Relaxed structures from a DFT study of these cases:
- bulk polar (Pca21) Hf0.5Zr0.5O2; ordered alloy, stress-free
- bulk fcc Pt; stress-free
- a shorted capacitor of polar (Pca21) Hf0.5Zr0.5O2 (111) between Pt(111) electrodes; 6 cation planes thick, ordered alloy, fcc Pt strained to fit the film, abrupt single-domain model

They can include metastable forms, forms that only their symmetry keeps from distorting, and reference structures, such as a clean host or a free molecule. Many lattices were held, and may come from another functional. Learned potentials proposed many of the starting structures, and made any amorphous part.

A periodic stack of film and electrode (12 Hf, 47 O, 35 Pt and 12 Zr atoms), relaxed in r2SCAN+rVV10 with its third lattice vector free:
106
Lattice="-3.4862 6.227 0 -7.2698 0 0 -2.2415 -2.5697 29.9718" pbc="T T T"
Zr -5.553 2.78 0.029
Zr -7.741 5.821 -0.001
Hf -2.049 2.842 0.192
O -3.796 1.609 0.566
O -7.369 2.634 1.026
O -9.408 4.922 0.958
O -0.985 -0.006 1.732
O -4.981 3.307 2.016
O -7.207 5.825 2.145
O -2.245 2.807 2.332
O -5.851 0.762 2.824
Hf -3.908 1.621 2.803
Zr -7.649 1.701 2.911
Zr -9.049 4.864 3.026
Hf -5.537 4.949 3.106
O -7.309 3.713 3.56
O -2.111 0.8 3.848
O -3.603 4.701 3.924
O -4.46 2.114 4.698
O -8.463 5.431 5.017
O -7.201 1.717 5.116
O -5.725 4.927 5.246
O -9.335 2.89 5.733
Hf -7.386 3.739 5.76
Zr -3.874 3.814 5.866
Zr -1.778 0.764 5.957
Hf -5.535 0.847 6.061
O -7.324 -0.398 6.501
O -5.598 2.938 6.804
O -3.588 0.605 6.884
O -7.952 4.229 7.662
O -8.443 1.345 7.95
O -3.409 3.832 8.054
O -5.726 0.818 8.199
O -5.552 5.025 8.647
Hf -7.395 -0.367 8.714
Zr -3.884 -0.305 8.812
Zr -5.269 2.899 8.901
Hf -9.012 2.971 9.012
O -3.529 1.713 9.442
O -9.103 5.054 9.774
O -7.063 2.749 9.863
O -7.988 0.159 10.601
O -4.608 3.533 10.824
O -3.42 -0.333 10.995
O -9.19 2.958 11.158
O -5.553 0.899 11.565
Hf -3.618 1.747 11.584
Zr -7.374 1.8 11.779
Zr -8.717 4.978 11.866
Hf -5.219 5.082 11.987
O -6.934 3.818 12.491
O -9.193 0.966 12.681
O -10.527 4.991 12.839
O -4.354 2.467 13.325
O -4.551 -0.489 13.817
O -6.962 1.555 13.964
O -1.862 -1.036 14.156
O -8.94 3.212 14.223
Zr -10.871 3.855 14.637
Hf -7.137 4.016 14.671
Zr -8.801 1.02 14.774
Hf -5.195 1.079 14.866
O -3.328 1.705 15.396
O -5.437 3.104 15.452
Pt -3.964 -1.136 17.16
Pt -8.582 -0.264 17.222
Pt -6.015 0.582 17.337
Pt -8.012 2.419 17.268
Pt -10.04 4.21 17.292
Pt -3.319 1.522 17.502
Pt -5.451 3.321 17.509
Pt -7.519 -1.093 19.789
Pt -4.915 -0.213 19.842
Pt -9.563 0.682 19.806
Pt -6.964 1.579 19.796
Pt -4.335 2.46 19.831
Pt -8.977 3.361 19.783
Pt -6.37 4.251 19.794
Pt -3.873 -1.093 22.226
Pt -8.535 -0.195 22.163
Pt -10.567 1.579 22.19
Pt -7.926 2.461 22.193
Pt -5.319 3.352 22.191
Pt -9.969 4.242 22.196
Pt -5.91 0.671 22.257
Pt -2.844 -1.968 24.549
Pt -7.492 -1.1 24.553
Pt -9.517 0.69 24.551
Pt -6.906 1.576 24.587
Pt -11.549 2.451 24.55
Pt -8.946 3.361 24.557
Pt -4.882 -0.216 24.712
Pt -10.497 1.595 26.895
Pt -5.243 3.423 26.902
Pt -6.43 -1.966 27.049
Pt -3.829 -1.095 27.027
Pt -8.438 -0.17 26.978
Pt -7.894 2.489 26.956
Pt -5.853 0.727 27.058
O -10.498 1.541 28.911
O -3.695 -1.359 29.102
O -5.947 1.198 29.208
O -8.249 -1.787 29.522
O -8.117 2.335 29.763
Hf -6.161 3.223 29.819

A periodic stack of film and electrode (12 Hf, 47 O, 35 Pt and 12 Zr atoms), relaxed in r2SCAN+rVV10 with its third lattice vector free:
106
Lattice="-3.4862 6.227 0 -7.2698 0 0 -2.0403 -2.3658 29.9558" pbc="T T T"
Zr -5.533 2.81 0.022
Hf -2.029 2.871 0.186
O -3.776 1.639 0.559
O -7.349 2.662 1.02
O -9.389 4.95 0.951
O -0.966 0.022 1.726
O -4.962 3.335 2.009
O -7.188 5.853 2.139
O -2.226 2.835 2.326
O -5.831 0.789 2.818
Hf -3.888 1.649 2.795
Zr -7.63 1.729 2.903
Zr -9.03 4.891 3.019
Hf -5.518 4.977 3.099
O -7.29 3.741 3.553
O -2.093 0.827 3.841
O -3.584 4.728 3.918
O -4.442 2.139 4.691
O -8.445 5.457 5.01
O -7.183 1.743 5.108
O -5.707 4.953 5.24
O -9.317 2.916 5.726
Hf -7.368 3.764 5.753
Zr -1.76 0.789 5.949
Zr -3.857 3.84 5.859
Hf -5.517 0.872 6.053
O -7.306 -0.373 6.493
O -5.581 2.962 6.797
O -3.57 0.63 6.876
O -7.934 4.253 7.654
O -8.425 1.369 7.941
O -3.391 3.855 8.046
O -5.708 0.842 8.191
O -5.535 5.048 8.639
Hf -7.378 -0.343 8.706
Zr -3.867 -0.281 8.804
Zr -5.251 2.922 8.893
Hf -8.994 2.995 9.004
O -3.511 1.736 9.433
O -9.085 5.078 9.767
O -7.044 2.772 9.855
O -7.97 0.183 10.592
O -4.59 3.554 10.815
O -3.402 -0.311 10.987
O -9.171 2.981 11.15
O -5.534 0.92 11.558
Hf -3.599 1.77 11.575
Zr -7.354 1.823 11.771
Zr -8.697 5 11.86
Hf -5.202 5.105 11.977
O -6.913 3.84 12.487
O -9.173 0.988 12.67
O -10.51 5.01 12.827
O -4.333 2.483 13.317
O -4.537 -0.469 13.816
O -6.942 1.571 13.957
O -1.845 -1.012 14.147
O -8.92 3.233 14.207
Zr -10.852 3.88 14.623
Hf -7.122 4.041 14.67
Zr -8.782 1.043 14.76
Hf -5.177 1.103 14.862
O -3.306 1.73 15.387
O -5.414 3.129 15.44
Pt -3.892 -1.092 17.164
Pt -8.509 -0.219 17.204
Pt -7.944 2.463 17.251
Pt -9.969 4.258 17.257
Pt -5.94 0.628 17.353
Pt -3.242 1.574 17.493
Pt -5.376 3.369 17.496
Pt -7.335 -0.916 19.77
Pt -4.73 -0.033 19.832
Pt -9.38 0.86 19.791
Pt -6.78 1.758 19.785
Pt -4.15 2.641 19.816
Pt -8.794 3.54 19.76
Pt -6.184 4.43 19.776
Pt -8.312 0.03 22.146
Pt -3.65 -0.87 22.208
Pt -5.687 0.891 22.242
Pt -10.347 1.801 22.173
Pt -7.705 2.683 22.172
Pt -5.098 3.575 22.173
Pt -9.748 4.462 22.173
Pt -2.613 -1.735 24.531
Pt -7.26 -0.869 24.534
Pt -9.286 0.924 24.534
Pt -11.319 2.684 24.531
Pt -8.714 3.594 24.535
Pt -6.677 1.809 24.565
Pt -4.652 0.017 24.691
Pt -10.262 1.826 26.875
Pt -7.657 2.721 26.935
Pt -12.275 3.659 26.884
Pt -6.195 -1.734 27.029
Pt -3.594 -0.863 27.004
Pt -8.202 0.064 26.96
Pt -5.618 0.959 27.036
O -10.275 1.774 28.89
O -3.472 -1.124 29.08
O -5.725 1.432 29.185
O -8.028 -1.554 29.498
O -7.895 2.568 29.741
Hf -5.94 3.456 29.797
Zr -9.762 3.484 29.948
